DFT results

monoclinic FeO7P2 (P2_1/m, no. 11); r2SCAN+U; mean phonon frequency (Fe): 200 cm-1; mean phonon frequency (P): 558 cm-1; mean phonon frequency (O): 480 cm-1
orthorhombic AgBr3Rb2 (Pnma, no. 62); r2SCAN+rVV10; mean phonon frequency (Rb): 74 cm-1; mean phonon frequency (Ag): 70 cm-1; mean phonon frequency (Br): 88 cm-1
hexagonal CuHoIn (P-62m, no. 189); DFT-r2SCAN; mean phonon frequency (Ho): 95 cm-1; mean phonon frequency (Cu): 135 cm-1; mean phonon frequency (In): 116 cm-1
cubic AuCr4GaS8 (F-43m, no. 216); DFT-r2SCAN; mean phonon frequency (Au): 62 cm-1; mean phonon frequency (Ga): 173 cm-1; mean phonon frequency (Cr): 233 cm-1; mean phonon frequency (S): 279 cm-1
triclinic S3V2 (P-1, no. 2); DFT-r2SCAN; mean phonon frequency (V): 200 cm-1; mean phonon frequency (S): 270 cm-1
monoclinic Ca2CrO6Ta (P2_1/c, no. 14); r2SCAN+U; mean phonon frequency (Ca): 211 cm-1; mean phonon frequency (Cr): 322 cm-1; mean phonon frequency (Ta): 185 cm-1; mean phonon frequency (O): 439 cm-1
monoclinic Cu3SSe2TaTe (Cm, no. 8); DFT-r2SCAN; mean phonon frequency (Cu): 130 cm-1; mean phonon frequency (Ta): 158 cm-1; mean phonon frequency (Te): 123 cm-1; mean phonon frequency (Se): 163 cm-1; mean phonon frequency (S): 277 cm-1
tetragonal ordered Ta1.8Nb0.2O5 (I-4, no. 82); DFT-r2SCAN; mean phonon frequency (Ta): 188 cm-1; mean phonon frequency (Nb): 273 cm-1; mean phonon frequency (O): 442 cm-1
B2 AlCo; DFT-r2SCAN; mean phonon frequency (Co): 232 cm-1; mean phonon frequency (Al): 334 cm-1
Ba7Fe(BO3)6 (R-3); r2SCAN+U; mean phonon frequency (Ba): 93 cm-1; mean phonon frequency (Fe): 217 cm-1; mean phonon frequency (B): 850 cm-1; mean phonon frequency (O): 426 cm-1
trigonal F6IrMg (P312, no. 149); DFT-r2SCAN; mean phonon frequency (Mg): 315 cm-1; mean phonon frequency (Ir): 195 cm-1; mean phonon frequency (F): 319 cm-1
orthorhombic B2NiTa (Pnma, no. 62); DFT-r2SCAN; mean phonon frequency (Ta): 152 cm-1; mean phonon frequency (Ni): 248 cm-1; mean phonon frequency (B): 600 cm-1